Simulation summary

| Formula | Case | Functional | Remark | Hirshfeld atomic spin moment, Co [μ_B] |
|---|---|---|---|---|
| Co/1H-MoSe2 free-standing monolayer with a four-Se vacancy cluster made of two adjacent empty columns (one Co atom) | at the transition state for crossing the sheet | r²SCAN+rVV10 | the path didn't fully converge | 1.99 |